{"compound": "Ba1 Ge1 Ni1 O4", "space_group": "P212121, No. 19", "method": "PBE+U", "formation enthalpy [eV atom⁻¹]": -2.22}
{"compound": "C14 Ge1 Sn1", "space_group": "P-4m2, No. 115", "system": "(001) biaxial strain, ε = -1%", "method": "GGA-PBE", "lowest zone-centre optic mode frequency (negative when imaginary) [cm^-1]": 218.8, "average high-frequency dielectric constant": 7.110}
{"compound": "Hf2 Mg1 Ti1", "space_group": "Pmm2, No. 25", "method": "GGA-PBEsol", "atomic volume [Å³/atom]": 20.1}
{"compound": "sodium carbide", "space_group": "I41/acd, No. 142", "method": "MACE-MPA-0 (machine-learned potential)", "modulus of rigidity (Hill average) [GPa]": 14.17, "Young's modulus (Voigt–Reuss–Hill average) [GPa]": 38.89, "elastic modulus C11 [GPa]": 62.97, "elastic modulus C12 [GPa]": 46.93, "elastic modulus C13 [GPa]": 37.90, "elastic modulus C33 [GPa]": 86.34}
{"compound": "Al1 B1 N2", "space_group": "R3m, No. 160", "system": "ε_biax = +2% in the (0001) plane, all other strains zero", "method": "TPSS", "theoretical bandgap [eV]": 3.25}
{"compound": "Ge1 Pb1", "space_group": "P63/mmc, No. 194", "method": "PW91", "atomic volume [Å³/atom]": 27.3}
{"compound": "W2Mo2S3Se5", "space_group": "Pm", "system": "-2.4% biaxial strain in the (001) plane", "method": "GFN1-xTB (tight binding)", "theoretical bandgap [eV]": 1.23}
{"compound": "Ag1 Ni1 Pt2", "space_group": "R-3m, No. 166", "method": "EAM (force field)", "elastic modulus C44 [GPa]": 40.58, "ν (Hill average)": 0.370, "polycrystalline longitudinal sound velocity [km s⁻¹]": 3.995, "aggregate shear-wave velocity VS [km s⁻¹]": 1.817, "Debye temperature derived from elastic moduli [K]": 252.3}